Simulation summary

| Crystal | Case | Functional | Remark | Result |
|---|---|---|---|---|
| amorphous In-Ga-Zn-O (In:Ga:Zn = 1:3:6) | 42 Zn atoms, no defects, quench #6 | r2SCAN with semicore states | such values missed their lab check; a learned potential made the glass | mean size of the quadrupole coupling C_Q of ⁶⁷Zn (over all) 22.4 MHz; mean size of the quadrupole coupling C_Q of ⁶⁷Zn (over the 37 bonded to 4 O) 22.8 MHz; mean size of the quadrupole coupling C_Q of ⁶⁷Zn (over the 4 bonded to 5 O) 20.5 MHz |
| amorphous In-Ga-Zn oxide (In:Ga:Zn = 1:3:2) | defect-free | r2SCAN meta-GGA | such values missed their lab check; a learned potential made the glass | mean size of the quadrupole coupling C_Q of ⁶⁷Zn (highest of 8 quenched samples) 23.6 MHz; scatter (1σ) of the mean size of the quadrupole coupling C_Q of ⁶⁷Zn (over 8 quenched samples) 1.1 MHz; mean size of the quadrupole coupling C_Q of ⁷¹Ga (mean over 8 quenched samples) 16.1 MHz; mean size of the quadrupole coupling C_Q of ⁷¹Ga (lowest of 8 quenched samples) 14.4 MHz; mean size of the quadrupole coupling C_Q of ⁷¹Ga (highest of 8 quenched samples) 17.9 MHz; scatter (1σ) of the mean size of the quadrupole coupling C_Q of ⁷¹Ga (over 8 quenched samples) 1.1 MHz |